formation of Zn(C2H4)(C2H5) and OH from Zn(C2H5)2 and a free O atom via gas-phase abstraction
functional: ωB97M-V//ωB97X-D3(BJ)
Eckart tunnelling factor κ at 100 °C for the highest TS: 1
Eckart tunnelling factor κ at 200 °C for the highest TS: 1
Eckart tunnelling factor κ at 300 °C for the highest TS: 1
Eckart tunnelling factor κ at 400 °C for the highest TS: 1

the gas-phase abstraction Zn(CH3)2 + NH2 → Zn(CH2)(CH3) + NH3
functional: ωB97M-V//ωB97X-D3(BJ)
Eckart tunnelling factor κ at 100 °C for the highest TS: 8.3
Eckart tunnelling factor κ at 200 °C for the highest TS: 3.6
Eckart tunnelling factor κ at 300 °C for the highest TS: 2.4
Eckart tunnelling factor κ at 400 °C for the highest TS: 1.9

NbF5 + CH3CH2OH → Nb(CH3CH2O)F4 + HF (gas-phase protonolysis)
functional: ωB97M-V//ωB97X-D3(BJ)
Eckart tunnelling factor κ at 100 °C for the highest TS: 1
Eckart tunnelling factor κ at 200 °C for the highest TS: 1
Eckart tunnelling factor κ at 300 °C for the highest TS: 1
Eckart tunnelling factor κ at 400 °C for the highest TS: 1

SiHCl3 + CH3C(O)OH → SiCl3OC(CH3)(O) + H2 (gas-phase protonolysis)
functional: ωB97M-V//ωB97X-D3(BJ)
Eckart tunnelling factor κ at 100 °C for the highest TS: 1.6
Eckart tunnelling factor κ at 200 °C for the highest TS: 1.3
Eckart tunnelling factor κ at 300 °C for the highest TS: 1.2
Eckart tunnelling factor κ at 400 °C for the highest TS: 1.1